HISS predicts that Mg on Hf's site in monoclinic HfO2 (space group P21/c) (net spin 0 μB at charge 0 and 1 μB at charge -1) (remark: one charge is never the lowest (negative U); such values missed their lab check) has a relaxation energy (charge -1, from the geometry of charge 0) of 4.60 eV.
DFT-r2SCAN gives a Fe_i center in low quartz (SiO2) (net spin 3 μB at charge +1 and 4 μB at charge 0, in a metastable form at charge 0) (remark: such values missed their lab check) a relaxation energy (charge +1, from the geometry of charge 0) of 2.64 eV, a Huang Rhys factor (charge +1, from the geometry of charge 0) of 67, an effective phonon energy (charge +1, along the +1/0 configuration coordinate) of 36 meV, an effective phonon energy (charge 0, along the +1/0 configuration coordinate) of 30 meV and an emission width at 0 K (hole capture at charge 0) of 0.67 eV.
DD-r2SCAN gives Ga_Si-V_Si in Si (net spin 0 μB at charge +1 and 1 μB at charge 0) (remark: such values missed their lab check) a relaxation energy (charge +1, from the geometry of charge 0) of 0.13 eV, a Huang Rhys factor (charge +1, from the geometry of charge 0) of 9.7, an effective phonon energy (charge +1, along the +1/0 configuration coordinate) of 14 meV, a relaxation energy (charge 0, from the geometry of charge +1) of 0.10 eV, a Huang Rhys factor (charge 0, from the geometry of charge +1) of 8.0 and an effective phonon energy (charge 0, along the +1/0 configuration coordinate) of 12 meV.
HISS gives a Mo_i center in GaN (net spin 0 μB at charge +4 and 1 μB at charge +3, in a metastable form at charge +3) (remark: a lower electronic state was found; an unsure charge correction; such values missed their lab check) a relaxation energy (charge +4, from the geometry of charge +3) of 1.31 eV, a Huang Rhys factor (charge +4, from the geometry of charge +3) of 43, an effective phonon energy (charge +4, along the +4/+3 configuration coordinate) of 28 meV, a relaxation energy (charge +3, from the geometry of charge +4) of 1.16 eV, a Huang Rhys factor (charge +3, from the geometry of charge +4) of 44 and an effective phonon energy (charge +3, along the +4/+3 configuration coordinate) of 24 meV.
DD-r2SCAN gives a Ta_Si center in β-Si3N4 (net spin 0 μB at charge -1 and 1 μB at charge -2) (remark: the spin is unsure; such values missed their lab check) a relaxation energy (charge -1, from the geometry of charge -2) of 0.81 eV, a Huang Rhys factor (charge -1, from the geometry of charge -2) of 17, an effective phonon energy (charge -1, along the -1/-2 configuration coordinate) of 38 meV, a relaxation energy (charge -2, from the geometry of charge -1) of 0.78 eV, a Huang Rhys factor (charge -2, from the geometry of charge -1) of 16 and an effective phonon energy (charge -2, along the -1/-2 configuration coordinate) of 39 meV.